DFT results

Task: estimate the r2SCAN result for an O atom (bonded to 2 Ga and 2 Zn; 2.30 Å from the defect) at an O vacancy holding one H (charge +1; as H on metal; the missing O was bonded to 1 Ga and 2 Zn; nearest metals Ga at 1.5 Å, Zn at 2.0 Å, Zn at 2.6 Å, Ga at 2.9 Å and Ga at 2.9 Å) in amorphous InGaZnO4 generated with a cooling rate of 3 K/ps (remark: such values missed their lab check; a learned potential made the glass; includes a lasting rearrangement of the glass).
Answer: oxygen-17 quadrupolar coupling C_Q 3.35 MHz and asymmetry parameter of the nuclear quadrupole interaction 0.84